Simulation summary

DFT-r2SCAN gives C3Nb2V in C2/m a bulk elastic modulus of 283 GPa.
r²SCAN+rVV10 predicts that La5O2Zn2 in Ima2 has a bulk elastic modulus of 59 GPa.
DFT-r2SCAN predicts that Ga3NiZr2 in Cm has a bulk elastic modulus of 133 GPa.
r²SCAN+rVV10 predicts that As2CuGa3Te2 in P-4m2 has a bulk elastic modulus of 66 GPa.